First-principles data

With PBEsol, we obtain for an α-lead(II) fluoride(010) slab [No. 62] (5.8 Å thick) a surface formation energy of 0.34 J m⁻². Calculations on the (100) surface of Zr2Zn [I4/mmm] (4.9 Å film) with LDA (remark: doubtful: it includes the strain energy of another functional's geometry) yield a surface formation energy of 1.94 J m⁻². With PET-OMat-S (machine-learned potential), we obtain for the (100) face of tetragonal Tl2NiSnTe4 (thallium nickel tin telluride) [No. 121] (4.2 Å thick) a surface formation energy of 0.12 J m⁻². With BLYP+D3, we obtain for the (11-20) surface of GaAlSb2 [P3m1] (6.6 Å film) a surface formation energy of 0.62 J m⁻².